First-principles data

reaction Al(acac)(CH3)* → Al(acac)* + CH3* on Al-terminated NiAl(100), acac: acetylacetonate
functional: rev-vdW-DF2
remark: this method puts whole depositions too far uphill
reaction energy (each species adsorbed separately): 0.50 eV

a-GaZnO (Ga:Zn = 1:5), Zn atom (bonded to 5 O; to 4 O without the defect; 2.74 Å from the defect) at interstitial H (charge -1; as a hydroxyl; nearest metals Zn at 2.5 Å, Zn at 2.6 Å, Zn at 2.7 Å, Zn at 2.8 Å and Zn at 2.9 Å)
functional: r²SCAN
remark: not checked against measurements; a learned potential made the glass; metals trap two of the electrons, and in HSE06 such forms are almost never as stable as charge +1; includes a lasting rearrangement of the glass; without the cell's charged background, about 0.2 eV higher per unit of positive charge; with the core hole its sign may differ
initial-state Zn 1s binding-energy shift (relative to its element's mean in the defect-free film): -0.33 eV
initial-state Zn 1s binding-energy shift (relative to the same atom without the defect): -0.35 eV

diamond cubic Si (Fd-3m, cubic), aluminum substitutional adjacent to an iron interstitial, μ_tot(q = +1) = 4 μB, μ_tot(q = 0) = 3 μB
functional: HSE06
remark: such values missed their lab check
relaxation energy (charge +1, from the geometry of charge 0): 0.10 eV
Huang Rhys factor (charge +1, from the geometry of charge 0): 5.4
effective phonon energy (charge +1, along the +1/0 configuration coordinate): 19 meV
relaxation energy (charge 0, from the geometry of charge +1): 0.11 eV
Huang Rhys factor (charge 0, from the geometry of charge +1): 5.7
effective phonon energy (charge 0, along the +1/0 configuration coordinate): 19 meV

shorted metal-ferroelectric-metal structure of Pca2_1 Hf0.5Zr0.5O2(001) with W(110) as top and bottom electrodes, 8-cation-plane ordered-alloy film, bcc W electrodes strained to the film's in-plane lattice, abrupt monodomain model, P referenced to cubic fluorite, top electrode's interfacial plane replaced by Pt
functional: RPBE on r²SCAN+rVV10 geometries
remark: not checked against measurements; an electrode reconstructed; such voltages were far off in lab checks, mostly with the wrong sign
built-in voltage (top electron barrier minus bottom, at zero displacement field): 0.66 V

a-In–Ga–Zn–O with cation ratio In:Ga:Zn = 1:4:1, In atom (bonded to 5 O; 3.96 Å from the defect) at interstitial H (charge +1; as a hydroxyl; nearest metals Ga at 2.4 Å, In at 2.8 Å, Ga at 2.8 Å, Ga at 3.0 Å and In at 3.1 Å)
functional: r²SCAN
remark: such values missed their lab check, which had only other elements; a learned potential made the glass
quadrupole coupling C_Q of ¹¹⁵In: 396 MHz
field-gradient asymmetry η: 0.48

C_O with added H near the a-HfO2/a-InGaZnO4 interface, d_int = 0.9 Å (in a-InGaZnO4, from interface #1)
functional: HSE06
remark: one site in one model; one charge is only metastable; includes a wider rearrangement of the stack; this method missed its lab check
transition level above valence band of amorphous InGaZnO4 (+1/0): 3.83 eV

subsurface O interstitial in Si-terminated C49-TiSi2(021), axes a < c < b, the most weakly bound atom of an adsorbed layer of 4.9 O atoms/nm² (4 per cell), with the others left on the surface, most stable site 2.37 to 4.73 Å deep
functional: RPBE on rescaled rev-vdW-DF2 geometries
remark: the same calculation in rev-vdW-DF2 missed its lab check on pure metals; the real surface would probably be partly covered by its own adatoms
energy relative to O on the surface: 3.16 eV

a free-standing (0001) film of 6 cation layers cut from wurtzite (P63mc) AlN, 2×2 cell, with 3 × (NH2⁻ added on the positive face and H⁺ added on the negative face) per 33 Å² cell
functional: LDA on r²SCAN+rVV10 geometries
remark: not checked against measurements; the bare film is only metastable
energy change from the bare film (per pair of charges put on the faces, taking up NH3, negative if favorable): -4.532 eV

monoclinic Ga2O3, nitrogen dopant on an oxygen site adjacent to a sulfur dopant on an oxygen site, charge 0, spin 1/2, on the O site with 3 Ga at a mean 1.91 Å and the O site with 3 Ga at a mean 1.87 Å, about C1 symmetry, nucleus: O with 3 Ga at 1.85 to 1.97 Å, 2.64 Å from the atom with the most spin
functional: HSE06
remark: this charge is never the stable one
principal ¹⁷O hyperfine value (smallest in size): -11.8 MHz
principal ¹⁷O hyperfine value (middle in size): -11.8 MHz
principal ¹⁷O hyperfine value (largest in size): -43.0 MHz
core-polarization part of the isotropic ¹⁷O hyperfine coupling: 8.51 MHz

Si2N2O on Si(001), Si atom (bonded to 2 N at 1.74 to 1.76 Å and 2 Si at 2.29 to 2.43 Å; 1.0 Å from the defect's centre; 2.6 Å into the amorphous Si2N2O from the interface) at an N vacancy (charge -1; 3.2 Å into the amorphous Si2N2O from the interface) in a stack
functional: HSE06 ΔSCF
remark: atoms' shifts narrowly missed their lab check; one small model of the interface; the frozen core made Si's shifts 12% too large in test molecules; includes this model's interface dipole
core-level Si 2p binding-energy shift (relative to the mean line inside the Si without the defect): 1.16 eV

MgO (Fm-3m, cubic), nitrogen dopant on an oxygen site adjacent to a vacancy on the magnesium sublattice, charge 0, spin 1/2, about Cs symmetry, nucleus: O with 1 N at 1.42 Å and 3 Mg at 1.99 to 2.29 Å, 1.42 Å from the atom with the most spin
functional: DD-PBE0 on HSE06 geometries
remark: this charge is never the stable one
isotropic ¹⁷O hyperfine coupling a: -25.1 MHz
axial ¹⁷O hyperfine coupling b (A∥ = a + 2b): -34.6 MHz
quadrupole coupling eQVzz/h of ¹⁷O: -13.1 MHz
net spin on the atom (in its Voronoi cell): 0.186 electrons

[In(C2H8N2)2(H2O)2]³⁺(aq) + C2H8N2(aq) ⇌ [In(C2H8N2)3]³⁺(aq) + 2 H2O, ligand, in any protonation state: ethylenediamine
functional: ωB97M-V/SMD//B3LYP-D4 with no outer waters
remark: this method missed its lab check; the method's mean absolute error on like measurements is 9.3 log units
log10 of the binding constant at 25 °C: 12.8
standard Gibbs energy of reaction at 25 °C: -73.1 kJ/mol

zinc-blende InP (F-43m, cubic), tin dopant on an indium site adjacent to a hydrogen interstitial, charge 0, atom: Sn with 4 P at 2.61 to 3.11 Å, part of the defect
functional: r²SCAN ΔSCF
remark: such values missed their lab check, which had only other elements; one k-point can split like atoms by about 0.3 eV
core-level Sn 3d binding-energy shift (relative to Sn on In's site at charge +1): -1.25 eV
initial-state part of the Sn 3d shift (relative to Sn on In's site at charge +1): -1.29 eV
final-state (screening) part of the Sn 3d shift (relative to Sn on In's site at charge +1): 0.04 eV

gaseous SiCl2(OH)2, name: dichlorodihydroxysilane
functional: binary-encounter-Bethe (BEB) theory on G0W0 levels//ωB97X-D3(BJ)
remark: not checked against measurements
total electron-impact ionization cross section at 12 eV: 0.00583 Å²
total electron-impact ionization cross section at 15 eV: 1.09 Å²
total electron-impact ionization cross section at 20 eV: 3.85 Å²
total electron-impact ionization cross section at 30 eV: 8.01 Å²
total electron-impact ionization cross section at 50 eV: 11.7 Å²
total electron-impact ionization cross section at 70 eV: 12.6 Å²

amorphous SiO2 capped with amorphous Hf0.5Zr0.5O2, O atom (bonded to 3 Hf at 2.04 to 2.14 Å; 2.1 Å from the defect's centre; 4.3 Å into the amorphous Hf0.5Zr0.5O2 from the interface) at interstitial H (charge +2; spin moment 1 μB; 5.0 Å into the amorphous Hf0.5Zr0.5O2 from the interface) in a stack
functional: HSE06 ΔSCF
remark: atoms' shifts narrowly missed their lab check; one small model of the interface; the mean of any spin-split line
core-level O 1s binding-energy shift (relative to the mean line inside the amorphous Hf0.5Zr0.5O2 without the defect): 0.12 eV

surface-hydroxylated anatase TiO2(001) (4.7 OH_t/nm²), C atom (in C4H10AlO; bonded to H, O and 2 C) of the adsorbed product of the step O-H* + AlMe2(OiPr) → O-AlMe(OiPr)* + CH4, adsorption density 0.78 nm⁻²
functional: HSE06 ΔSCF on r²SCAN+rVV10 geometries
remark: not checked against measurements; the real surface's full reconstruction is left out; the product may have lower forms
core-level C 1s binding-energy shift (relative to C bonded to H, O and 2 C in gaseous AlMe2(OiPr)): -0.21 eV

interstitial Si near the interface of SiO2 on Si(001) (model 3), 4.2 Å into the amorphous SiO2 from interface 1, bonded to 4 O at charge +2, bonded to 3 O + 1 Si at charge 0
functional: r²SCAN
remark: one site in one model; one charge is only metastable; the defect moves or rebonds away from this site; the same calculation in HSE06 missed its lab check
transition level above valence band of Si (+2/+1): -1.12 eV
transition level above valence band of Si (+1/0): -0.09 eV

a-InZnO (In:Zn = 1:1), In atom (bonded to 5 O; 3.71 Å from the defect) at interstitial H (charge -1; as H on metal; nearest metals In at 1.8 Å, In at 1.9 Å, Zn at 2.9 Å, Zn at 3.0 Å and Zn at 3.2 Å)
functional: r²SCAN
remark: not checked against measurements; a learned potential made the glass; usually not the lowest form at this charge; without the cell's charged background, about 0.2 eV higher per unit of positive charge; with the core hole its sign may differ
initial-state In 1s binding-energy shift (relative to its element's mean in the defect-free film): 0.23 eV
initial-state In 1s binding-energy shift (relative to the same atom without the defect): -0.09 eV

4H-SiC (P6_3mc, hexagonal), aluminum dopant on a silicon site adjacent to a fluorine dopant on a carbon site, 4H polytype, charge +1, spin 1/2, on the hexagonal site of Si and the quasi-cubic site of C, about Cs symmetry, nucleus: Al with 3 C at 1.93 to 1.95 Å and 1 F at 1.95 Å, part of the defect, 3.43 Å from the atom with the most spin
functional: HSE06
remark: this charge is never the stable one; the isotropic part lacks core polarization
isotropic ²⁷Al hyperfine coupling a: 6.64 MHz
axial ²⁷Al hyperfine coupling b (A∥ = a + 2b): 3.11 MHz

Al(CH3)2–I bond-breaking step Al(CH3)2I* → Al(CH3)2* + I* on Al-terminated D023-ZrAl3(110)
functional: harmonic transition-state theory on rev-vdW-DF2
remark: this method missed its lab check on barriers
log10 of the forward rate constant in s⁻¹ (200 °C): 11.9
log10 of the forward rate constant in s⁻¹ (300 °C): 12.0
log10 of the forward rate constant in s⁻¹ (400 °C): 12.1
log10 of the backward rate constant in s⁻¹ (300 °C, per site at unit coverages): 9.4
log10 of the reaction probability per collision from the gas (300 °C): 0.0

a-GaZnO (Ga:Zn = 1:2), O atom (bonded to 4 Zn; 3.02 Å from the defect) at an O vacancy (charge +2; the missing O was bonded to 1 Ga and 2 Zn; nearest metals Ga at 1.9 Å, Zn at 2.6 Å, Zn at 3.0 Å, Ga at 3.0 Å and Zn at 3.6 Å)
functional: HSE06 on r²SCAN geometries
remark: such values missed their lab check; a learned potential made the glass
quadrupole coupling C_Q of ¹⁷O: -1.28 MHz

TaClF4···SiF(CH3)3 product complex formed by gas-phase ligand exchange between TaF5 and SiCl(CH3)3, spin singlet
functional: PBE0-D3(BJ)//ωB97X-D3(BJ)
remark: not checked against measurements
enthalpy at 298 K relative to the separated reactants: -66.1 kJ/mol

hydroxylated (-111) face of monoclinic-phase HfO2 with singly coordinated OH at 2.3 nm⁻² and bridging OH at 2.3 nm⁻², band of the bend of OH bonded to two Hf (the higher in wavenumber of 2 such; 2 modes per cell) at the reacting site before the step O-H* + ZrCl4 → O-ZrCl3* + HCl, 1.3 nm² per periodic cell
functional: GGA-PBEsol
remark: not checked against measurements
infrared intensity (per cell, field normal to the surface): 0.7 km/mol

amorphous In-Zn oxide (In:Zn = 1:3), O atom (bonded to 4 Zn; 3.65 Å from the defect) at an O vacancy holding one H (charge +1; as H on metal; the missing O was bonded to 1 In and 3 Zn; nearest metals In at 1.8 Å, Zn at 2.1 Å, Zn at 2.2 Å, Zn at 2.2 Å and In at 3.3 Å)
functional: r²SCAN
remark: such values missed their lab check; a learned potential made the glass
quadrupole coupling C_Q of ¹⁷O: 1.57 MHz
field-gradient asymmetry η: 0.48

Ru2Al3 (I4/mmm, tetragonal), vacancy-mediated migration of iron, Ru sublattice, paired with V_Ru, rich limits at the elemental references or the onset of spontaneous vacancy formation, other compounds not considered
functional: PBEsol on r²SCAN geometries
remark: the same calculation in r2SCAN missed its lab check; an upper bound; diffusion in real samples may be far faster
activation energy of diffusion with equilibrium vacancies (Ru-rich): 5.37 eV
activation energy of diffusion with equilibrium vacancies (Al-rich): 3.69 eV

wurtzite AlN with Be on 25% of the cation sites and Hf on 25% of the cation sites, stress-free, one quasi-random Al24Be12Hf12N48 cell, uniform polarization reversal through the layered hexagonal structure
functional: r²SCAN
remark: the same calculation in r2SCAN+rVV10 missed its lab check; real films switch at far lower fields
intrinsic coercive field from the path's steepest slope (forward): 17.2 MV/cm
intrinsic coercive field from the path's steepest slope (backward): 15.2 MV/cm

Nb(111)/w-Al0.67Sc0.33N(0001)/Nb(111) capacitor in short circuit, 8 cation planes thick, ordered alloy with zigzag chains of the rarer cation, bcc Nb strained to fit the film, abrupt single-domain model, planes counted from the interface that the polarization points away from
functional: r²SCAN+rVV10
remark: not checked against measurements; the electrode is strained by up to 5.3%
density of states at the Fermi level in cation plane 7: 0.0087 per eV per cation
density of states at the Fermi level in cation plane 8: 0.055 per eV per cation

single Nb adatom on TiN(111) with 1 ML of O occupying the sites of the next N layer
functional: RPBE
remark: the same calculation in r2SCAN+rVV10 missed its lab check on metal adatoms; an idealized termination
adsorption energy from the free atom (negative if bound): -4.709 eV

a-InGaZnO4 at a low density of 4.75 g/cm³, In atom (neighbours O at 2.10, 2.12, 2.13, 2.16 and 2.18 Å; nearest metal In at 2.91 Å; 6.88 Å from the defect) at interstitial H (charge 0; as a hydroxyl; nearest metals Ga at 2.4 Å, Zn at 2.6 Å, In at 2.7 Å, Ga at 3.2 Å and Zn at 3.2 Å)
functional: HSE06 on r²SCAN geometries
remark: a learned potential made the glass; it may ionize in a larger cell
net s spin on the atom (in its PAW sphere): 0.003 electrons
net p spin on the atom (in its PAW sphere): 0.001 electrons
net d spin on the atom (in its PAW sphere): 0.000 electrons

a-InGaO (In:Ga = 3:1), O atom (neighbours In at 2.08 Å (which has 5 O), In at 2.12 Å (5 O), In at 2.12 Å (5 O); 2.68 Å from the defect) at an O vacancy (charge +2; the missing O was bonded to 3 In; nearest metals In at 2.4 Å, In at 2.6 Å, In at 2.8 Å, In at 2.8 Å and Ga at 2.9 Å)
functional: HSE06 on r²SCAN geometries
remark: such values missed their lab check; a learned potential made the glass
quadrupole coupling C_Q of ¹⁷O: 6.37 MHz
field-gradient asymmetry η: 0.07

TaC (Fm-3m, cubic), vacancy-mediated migration of iron, on the C sublattice, in a pair with one C vacancy
functional: PBEsol on r²SCAN geometries
remark: not checked against measurements; activation energies built on it missed their lab check
migration barrier (in all three dimensions): 2.36 eV
top of the highest hop in which the guest moves (above the lowest guest-vacancy pair): 1.46 eV

h-BN, beryllium dopant on a boron site adjacent to a carbon dopant on a nitrogen site, S = 1/2 center of roughly Cs symmetry in charge state +1, lattice constants from experiment
functional: DD-PBE0 on HSE06 geometries
net spin on all the B atoms: 0.01 electrons
net spin on all the Be atoms: 0.02 electrons
net spin on all the C atoms: -0.12 electrons
net spin on all the N atoms: 1.10 electrons